Computed values

When trigonal GaAl₂Sb₃ [P3m1, #156] (+1.2% uniaxial strain along [0001]) is calculated with DFT-PBE, the a-axis length is 4.396 Å, the c is 10.89 Å, the crystal density is 4.453 g cm⁻³, the ⟨d_NN⟩ is 2.699 Å, the shortest Ga–neighbor distance in the first coordination shell is 2.699 Å and the distance from gallium to the furthest atom in its first coordination sphere is 2.709 Å.
We ran PBE+D3(BJ) on monoclinic HfPtSe₄ [P2/m, #10] (-3.6% biaxial strain in the (100) plane) and found that its a-axis length is 6.083 Å, its unit cell dimension b is 3.608 Å, its c is 5.888 Å, its crystal density is 8.870 g cm⁻³, its ⟨d_NN⟩ is 2.568 Å and its shortest Pt–neighbor distance in the first coordination shell is 2.534 Å.
When InGa3Te4 [P3m1] (+1% biaxial strain in the (0001) plane) is calculated with PBE+D3(BJ), the a-axis length is 4.175 Å, the c is 16.66 Å, the crystal density is 5.510 g cm⁻³, the ⟨d_NN⟩ is 2.634 Å, the shortest Te–neighbor distance in the first coordination shell is 2.707 Å and the distance from tellurium to the furthest atom in its first coordination sphere is 2.820 Å.
We ran PBE+D3(BJ) on tetragonal PdAs₂ [I4/mmm, #139] (+2.4% biaxial strain in the (001) plane) and found that its a-axis length is 3.060 Å, its c is 11.10 Å, its crystal density is 8.189 g cm⁻³, its ⟨d_NN⟩ is 2.709 Å, its shortest Pd–neighbor distance in the first coordination shell is 2.709 Å and its distance from palladium to the furthest atom in its first coordination sphere is 3.060 Å. In experiments on unstrained PdAs2 (Pa-3), the density is 7.9 g/cm³.